When nevskite (bismuth monoselenide) (P-3m1) is calculated with vdW-DF-C09, the computed E_g is 0.0 eV.
We ran r²SCAN+D3(BJ) on schuetteite (Hg₃SO₆) (P3₁21) (+1.2% equibiaxial strain in (0001)) and found that its out-of-plane strain ε_⊥ for the (0001) orientation is -1.472 %.